| Formula | Case | Theory | Remark | Isotropic ²⁹Si hyperfine parameter A$_{iso}$ [MHz] | ²⁹Si anisotropic hyperfine parameter b (with A∥ = a + 2b) [MHz] |
|---|---|---|---|---|---|
| zircon-type HfSiO$_4$ | Ti-La pair (Ti$_{Hf}$–La$_{Hf}$), charge +1, spin 1, about C1 symmetry, nucleus: Si with 4 O at 1.60 to 1.64 Å, 1.64 Å from the atom with the most spin | HSE06 | the isotropic part lacks core polarization | 13.4 | -0.57 |